[r2SCAN+U] Ag1 Co1 F6 Ru1 (P-31c): 4d orbital population per Ag atom (occupied states) = 9.9, mean energy of the filled silver 4d states measured from the valence band edge = -1.60 eV, 3d orbital population per Co atom (occupied states) = 7.1, mean energy of the filled cobalt 3d states measured from the valence band edge = -3.67 eV, 4d orbital population per Ru atom (occupied states) = 6.0, mean energy of the filled ruthenium 4d states measured from the valence band edge = -2.31 eV
[r2SCAN meta-GGA] Pt12ZnSb3 (P4/mmm): 5p orbital population per Sb atom (occupied states) = 3.0, occupied Sb 5p band centre relative to EF = -6.22 eV
[r2SCAN meta-GGA] Ge1 Hf1 V1 (I4/mmm): 5d orbital population per Hf atom (occupied states) = 3.2, occupied Hf 5d band centre relative to EF = -2.14 eV, 3d orbital population per V atom (occupied states) = 3.9, occupied V 3d band centre relative to EF = -1.57 eV, 4s orbital population per Ge atom (occupied states) = 1.3, occupied Ge 4s band centre relative to EF = -9.38 eV
[r2SCAN+rVV10] ordered Rb0.5K2.5Bi (P3m1): 4p orbital population per Rb atom (occupied states) = 6.0, mean energy of the filled rubidium 4p states measured from the valence band edge = -12.15 eV, 3p orbital population per K atom (occupied states) = 6.0, mean energy of the filled potassium 3p states measured from the valence band edge = -14.87 eV, 6s orbital population per Bi atom (occupied states) = 1.8, mean energy of the filled bismuth 6s states measured from the valence band edge = -8.97 eV
[r2SCAN meta-GGA] Co1 Ni2 Rh1 (Ama2): 3d orbital population per Co atom (occupied states) = 7.7, occupied Co 3d band centre relative to EF = -2.98 eV, 3d orbital population per Ni atom (occupied states) = 8.8, occupied Ni 3d band centre relative to EF = -2.40 eV, 4d orbital population per Rh atom (occupied states) = 8.4, occupied Rh 4d band centre relative to EF = -3.28 eV
[r2SCAN+rVV10] cesium sulfide (P63/mmc): 5p orbital population per Cs atom (occupied states) = 5.9, mean energy of the filled cesium 5p states measured from the valence band edge = -8.74 eV, 3p orbital population per S atom (occupied states) = 5.4, mean energy of the filled sulfur 3p states measured from the valence band edge = -0.53 eV
[r2SCAN meta-GGA] Mo2 V1 W4 (P-1): 3d orbital population per V atom (occupied states) = 3.9, occupied V 3d band centre relative to EF = -1.80 eV, 5d orbital population per W atom (occupied states) = 4.9, occupied W 5d band centre relative to EF = -2.96 eV, 4d orbital population per Mo atom (occupied states) = 5.2, occupied Mo 4d band centre relative to EF = -2.87 eV
[r2SCAN+U] Ba1 Co4 O12 Sr3 (P1): 5p orbital population per Ba atom (occupied states) = 5.9, mean energy of the filled barium 5p states measured from the valence band edge = -10.34 eV, 3d orbital population per Co atom (occupied states) = 6.9, mean energy of the filled cobalt 3d states measured from the valence band edge = -3.37 eV, 2p orbital population per O atom (occupied states) = 5.0, mean energy of the filled oxygen 2p states measured from the valence band edge = -2.36 eV